Simulation summary

crystal & case & method & remark & result \\
\hline
H/Si(110) surface, H-covered everywhere but the reaction site & reaction Cl* + H* → HCl(g) (recombinative desorption) at two top atoms that face each other across a trough (Ge-Cl and Ge-H), 1.25 nm² cell & rev-vdW-DF2//r2SCAN+rVV10 & not checked against measurements & reaction energy (to the separated products) 2.29 eV \\
AlH$_{2}$(a) → AlH(a) + H(a) on RuAl(110)-Al/Ru & - & RPBE//rev-vdW-DF2 & this method puts whole depositions too far uphill & reaction energy (each species adsorbed separately) 0.01 eV \\
bare monoclinic HfO2(-111) & reaction InMe2* → InMe* + Me* (further dissociation; following InMe3 → InMe2* + Me*; the grafted In is bonded to two O of the surface), 1.31 nm² cell & r2SCAN+rVV10 & not checked against measurements & reaction energy 1.08 eV \\
conversion of adsorbed H$_{2}$O to adsorbed OH plus adsorbed hydrogen on Ru(0001) covered beforehand by 2.9 TMM per nm² & 1.02 nm² cell, tmm: trimethylenemethane & RPBE//rev-vdW-DF2 & not checked against measurements & reaction energy (each species adsorbed separately) 0.30 eV \\
(2×1)-reconstructed Si(100) surface with each dimer atom capped by a single H & etch step H2O2(g) → H2O (near the surface, with no covalent bond to it) + O (on the site's neighbour Si and a further Si), with the surface's Si-Si and As-Si parted (the first reaction of H2O2 near the Si-Si back bond of (*Si)2(*SiH)SiH; doped with As; As in place of a subsurface Si, two bonds from the site), 1.18 nm² cell & rev-vdW-DF2//r2SCAN+rVV10 & not checked against measurements; a state is metallic, and so sensitive to the k-mesh; for very heavy doping, and the dopant's effect is uncertain by about 0.1 eV & reaction energy (from the separated reactants to the product) -3.95 eV \\
non-crystalline Hf$_{2}$Si$_{2}$O$_{5}$N$_{2}$ & reaction Si-O + HCl → Si-Cl + H-O of one molecule with one Si-O bond, lowest found in a search over such bonds & r2SCAN+rVV10 & this method missed its lab check on reaction energies; a learned potential made the glass; the search is unsure in glasses with a metal; the attacked bond doesn't fully break & reaction energy (from the free gas and the empty glass, negative if favourable) -0.20 eV \\
the reaction AlH2(iPr-amd)* → AlH2* + iPr-amd* on Al/Cu-terminated η2-CuAl(001) (axes b < c < a) & iPr-amd: N,N'-diisopropylacetamidinate & optB88-vdW//rev-vdW-DF2 & this method puts whole depositions too far uphill & reaction energy (each species adsorbed separately) -0.10 eV \\
CH$_{3}$C(CH)(CH$_{3}$)NH$_{2}$(a) → CH$_{3}$C(C)(CH$_{3}$)NH$_{2}$(a) + H(a) on the W(110) facet & - & optB88-vdW//rev-vdW-DF2 & not checked against measurements & reaction energy (each species adsorbed separately) -0.69 eV \\
the reaction SiH2Cl2* → SiHCl2* + H* on Si-terminated Mo3Si(110) precovered with 3.0 CO per nm² & 1.35 nm² cell & RPBE//rev-vdW-DF2 & not checked against measurements; an adsorbed state may be short-lived; it may split as it lands & reaction energy (each species adsorbed separately) 0.19 eV \\
surface reaction SiBrI(ads) → SiI(ads) + Br(ads) on ScSi(010) with mixed Sc/Si termination (c < a < b) & - & r2SCAN+rVV10//rev-vdW-DF2 & not checked against measurements & reaction energy (each species adsorbed separately) -1.81 eV \\
the reaction MoCl5* + Si* → MoCl4* + SiCl* on Mo/Si-terminated tetragonal MoSi2(110) & - & RPBE//rev-vdW-DF2 & this method puts whole depositions too far uphill & reaction energy (each species adsorbed separately) -0.34 eV \\
elementary step Mo(NH$_{3}$)Cl$_{5}$* → Mo(NH$_{2}$)Cl$_{5}$* + H* on β-Mo$_{2}$N(001) (Mo/N termination) & - & r2SCAN+rVV10//rev-vdW-DF2 & this method puts whole depositions too far uphill; may include the slab's own magnetism & reaction energy (each species adsorbed separately) 0.25 eV \\
clean (10-10) facet of GaN & etch step *NH2 + *NH → *N + NH3(g) (NH3 forming from NH2 and a neighbouring NH; once the site has reacted with 3 HBr), 0.99 nm² cell & r2SCAN+rVV10 & not checked against measurements; other bonds change too; the initial surface may have a lower form & reaction energy (to the separated products, at the best site found) 3.42 eV \\
reaction HfH(cyclo[CCHCHCHCH])(NH)Cl* → Hf(cyclo[CCHCHCHCH])(NH)Cl* + H* on Hf/N-terminated HfN(100) & - & RPBE//rev-vdW-DF2 & this method puts whole depositions too far uphill & reaction energy (each species adsorbed separately) -0.01 eV \\
SiH$_{4}$* + Cl* → SiH$_{3}$* + HCl* on Ir(111) (7.8 Cl/nm² precoverage) & 1.03 nm² cell & optB88-vdW//rev-vdW-DF2 & not checked against measurements; a pose with a barely broken bond is lower; an adsorbed state may be short-lived; only a state on top of the layer, and a chemisorbed one may have been missed; it may split as it lands; a bond is so stretched that an adsorbate may be little more than its pieces; the layer rearranges into a higher form than its reference, and a lower one may exist; the search may have missed a lower arrangement of the layer & reaction energy (each species adsorbed separately) -1.11 eV \\
non-crystalline InGaZnO$_{4}$ & reaction Zn-O + H2 → Zn-H + H-O of one molecule with one Zn-O bond, lowest found in a search over such bonds & rev-vdW-DF2 on r2SCAN+rVV10 geometries & the same calculation in r2SCAN+rVV10 missed its lab check on reaction energies; a learned potential made the glass; the search is unsure in glasses with a metal; reducing the cations instead may be far more favourable; includes a lasting rearrangement of the glass & reaction energy (from the free gas and the empty glass, negative if favourable) -0.25 eV \\
amorphous AlOF & ligand transfer F* + HCOOH → HCOO* + HF, which hands HCOO to a top Al atom (originally bonded to 4 F and 2 O), 1.39 nm² cell & rev-vdW-DF2//r2SCAN+rVV10 & not checked against measurements; one site of one small amorphous model; the starting site has a lower form & reaction energy (from the separated reactants to the separated products, in the surface's lowest form found) -0.36 eV \\
hydroxylated anatase TiO$_{2}$(001) with 4.7 terminal OH/nm² & reaction O-H* + MgCp2 → O-Mg(C5H5)* + CpH (first ligand exchange), 1.28 nm² cell & r2SCAN+rVV10 & not checked against measurements & reaction energy (from the separated reactants to the separated products) -0.61 eV; reaction energy (from the separated reactants to the separated products, at the best site found) -1.18 eV; reaction energy (from the separated reactants to the adsorbed products, before desorption) -1.09 eV; desorption energy of the gaseous product 0.48 eV \\
the reaction H2O* + O* → 2 OH* on Al-terminated D023-ZrAl3(110) & - & rev-vdW-DF2 & not checked against measurements & reaction energy (each species adsorbed separately) -0.90 eV \\
decomposition of surface-bound CH$_{2}$CH to surface-bound CH$_{2}$ and CH on aluminum-terminated Ni$_{2}$Al$_{3}$(10-11) & - & optB88-vdW//rev-vdW-DF2 & not checked against measurements & reaction energy (each species adsorbed separately) -1.26 eV \\
CH$_{3}$C(a) → CH$_{2}$C(a) + H(a) on the Rh(100) facet & - & rev-vdW-DF2 & not checked against measurements & reaction energy (each species adsorbed separately) 0.14 eV \\
elementary step CH$_{3}$C(O)CHC(CH$_{2}$)O* → CH$_{3}$C(O)CHCCH$_{2}$* + O* on the Si-precovered (15.3 per nm²) Si-terminated IrSi(011) surface, axes b < a < c & 1.57 nm² cell & RPBE//rev-vdW-DF2 & not checked against measurements; the surface itself rearranges; an adsorbed state may be short-lived; the layer is metastable & reaction energy (each species adsorbed separately) -0.91 eV \\
the reaction H2* + I* → HI* + H* on Si-terminated ZrSi2(021) (axes c < a < b) & - & optB88-vdW//rev-vdW-DF2 & not checked against measurements & reaction energy (each species adsorbed separately) 0.97 eV \\
mono-I-terminated Ge(100)-(2×1) (one I bonded to each dimer atom) & etch step (*Ge)2(*GeI)GeI + H(g) → Ge-H-Ge, with the radical bridging the two atoms whose bond has parted (H• breaking the Ge-Ge dimer bond), 1.28 nm² cell & HSE06-D3(BJ)//r2SCAN+rVV10 & not checked against measurements; its electronic state is in doubt & reaction energy (from the separated reactants to the product) -0.85 eV \\
cyclo[CH(SiCl)CHCHCHCH]* → Cp(ads) + SiCl* on the Si/Ti-terminated (0001) surface of Ti$_{5}$Si$_{3}$ & - & RPBE//rev-vdW-DF2 & not checked against measurements; the program warned about an electronic state & reaction energy (each species adsorbed separately) -1.01 eV \\
CH$_{3}$CH(CH$_{3}$)NH(a) → CH$_{3}$CH(CH$_{3}$)N(a) + H(a) on CoSi$_{2}$(110)-Co/Si & - & rev-vdW-DF2 & not checked against measurements & reaction energy (each species adsorbed separately) 0.11 eV \\
amorphous SiO$_{2}$ (4.1 OH/nm²) & etch step (*O)2SiF2 + HF(g) + NH3(g) → (*O)SiF3 + *OH + NH3(g) (HF breaking the Si-O back bond, with NH3 as the proton's relay), at a site where one Si atom starts bonded to F at 1.58, F at 1.58, O at 1.59, O at 1.61 Å, 1.45 nm² cell & rev-vdW-DF2//r2SCAN+rVV10 & not checked against measurements; one patch of a glass that a learned potential made; one site of one small amorphous model; the product is barely a minimum; the reference surface relaxed to a lower form; the surface is metastable, as it has a lower form & reaction energy (from the separated reactants to the adsorbed products, before desorption) -1.07 eV \\
non-crystalline HfSiO$_{4}$ & reaction Si-O + HCl → Si-Cl + H-O of one molecule with one Si-O bond, at one 1.61 Å bond picked for a low transition state, with the attacked Si bonded to 4 O, and the leaving O to 1 Si and 1 Hf at an angle of 109° to the bond & r2SCAN on r2SCAN+rVV10 geometries & the same calculation in r2SCAN+rVV10 missed its lab check on reaction energies; a learned potential made the glass; other bonds change too; the search is unsure in glasses with a metal; the molecule splits at another bond first; the attacked bond doesn't fully break & reaction energy (from the free gas and the empty glass, negative if favourable) 0.30 eV \\
fluorinated α-Al$_{2}$O$_{3}$(0001), θ(F) = 15.3 nm⁻² & ligand transfer F* + BI3 → I* + BFI2, which hands I to a top Al atom (originally bonded to 3 O and 3 F), 1.37 nm² cell & r2SCAN+rVV10 & not checked against measurements; a surface atom is also pulled from its site; the product has a lower form & reaction energy (from the separated reactants to the separated products) 2.22 eV; desorption energy of the gaseous product 0.51 eV \\
SiH$_{3}$N(CH$_{3}$)$_{2}$* → N(CH$_{3}$)$_{2}$* + SiH$_{3}$* on HfSi(210) (Si-term., b < c < a) & - & rev-vdW-DF2 & not checked against measurements & reaction energy (each species adsorbed separately) 0.16 eV \\
reaction Mo(CH2CHCH2)Cp(CO)2* + H* → MoCp(CO)2* + CH3CHCH2* on Mo(111) & - & RPBE//rev-vdW-DF2 & this method puts whole depositions too far uphill & reaction energy (each species adsorbed separately) -0.27 eV \\
non-crystalline La$_{2}$Hf$_{2}$O$_{7}$ & reaction Hf-O + NH3 → Hf-NH2 + H-O of one molecule with one Hf-O bond, at one 2.02 Å bond picked as typical, with the attacked Hf bonded to 6 O, and the leaving O to 2 Hf and 1 La at angles of 104° and 138° to the bond & PBE0-D3(BJ) on r2SCAN+rVV10 geometries & the same calculation in r2SCAN+rVV10 missed its lab check on reaction energies; a learned potential made the glass; other bonds change too; the search is unsure in glasses with a metal; the attacked bond doesn't fully break & reaction energy (from the free gas and the empty glass, negative if favourable) 1.67 eV \\